| crystal | symmetry | theory | result | lab value |
|---|---|---|---|---|
| F12P2Ra | R-3m, #166 | r²SCAN+rVV10 | average volume per atom 14 A^3/atom | - |
| Ge2O6Si | Pmc2_1, #26 | r²SCAN+rVV10 | magnetization M 0.0 μ_B/atom | - |
| Cs2HgO4Sn | I-4, #82 | r²SCAN+rVV10 | E_f -1.4 eV per atom | - |
| InPtYb | Pnma, #62 | PBE | magnetization M 0.0 μ_B/atom | - |
| FeO8Sb2V | Imm2, #44 | r²SCAN+U | E_f -1.9 eV per atom | - |
| CoLu2NiO6 | P2_1/c, #14 | HSE06 | maximum atomic magnetic moment μ_max 1.64 μB; magnetization 0.34 T; ferromagnetic stabilization energy relative to the lowest competing magnetic order 22 meV per magnetic atom | - |
| M-type lutetium tantalate | C2/c, #15 | r2SCAN | calculated density 9.77 g cm⁻³; formation energy ΔE_cp relative to the most competing phases -59 meV per atom | LuTaO4 (phase not stated): density = 9.75 g/cm³ |
| FMnO3Ta | Pc, #7 | r²SCAN+U | band-edge d-orbital character (lesser of donor at the valence edge and acceptor at the conduction edge) 55 % | - |